HSE06 on r2SCAN geometries run on a-InGaZnO4 (cooling rate 270 K/ps), O atom (bonded to 2 In and 1 Ga; 3.80 Å from the defect) at an O vacancy (charge 0; the missing O was bonded to 1 In and 2 Ga; nearest metals Ga at 1.7 Å, In at 2.0 Å, Ga at 2.1 Å, Ga at 3.0 Å and Zn at 3.3 Å) (remark: such values missed their lab check; a learned potential made the glass) finished: ¹⁷O quadrupole coupling constant (C_Q) = 4.01 MHz